Calculated properties

Crystal & Symmetry & System & Functional & Result \\
\hline
tetragonal HfPd$_{2}$Au & P4/mmm & neutral Hf-on-Au antisite, 32-atom cell & MS-B86bl & electronic DOS in a window of about ±0.4 eV centered on the Fermi energy 0.409 states/eV per atom \\
tetragonal Sr$_{5}$Bi$_{2}$O$_{2}$ & P4/mmm & - & HSE06 & theoretical band-gap energy 1.20 eV \\
tetragonal ordered Li$_{2}$S$_{0.5}$Se$_{0.5}$ & P4/mmm & - & HSE06 & theoretical widest gap in the density of states around E$_{F}$ 3.852 eV; theoretical ε(lowest unoccupied) − ε(highest occupied) 3.852 eV \\
monoclinic Ba$_{2}$CaMgPt$_{4}$Ga$_{4}$ & C2/m & - & MACE-MPA-0 (machine-learned potential) & bulk modulus K 62 GPa \\